Simulation summary

## monoclinic HfO₂ in P2₁/c, No. 14, defect pair of a substitutional strontium impurity at the hafnium site and hydrogen in an interstitial position, net spin 1 μB at charge -2 and 0 μB at charge -3
HISS results
remark: one charge is never the lowest (negative U); the pair isn't bound at some charges; one vibration describes it poorly; the host also self-traps holes; such values missed their lab check
spectral width of the emission at T = 0 K (h⁺ capture, initial q = -3): 0.53 eV